Computed values

Compound	Space group	Functional	Remark	Result
CClO₂Sn	C2/m	SevenNet-0 (machine-learned potential)	without LO-TO splitting	highest zone-center phonon 1597 cm⁻¹
BaCuIr₂	R3m	MACE-MPA-0 (machine-learned potential)	-	volume 23.5 Å³ per atom
La2Pt2IBr	C2/m	r2SCAN+D3(BJ)	doubtful	hole mass (harmonic mean over directions) 0.904 m_e
AgCu₃Y₂	P4mm	PBEsol	-	formation energy -0.18 eV per atom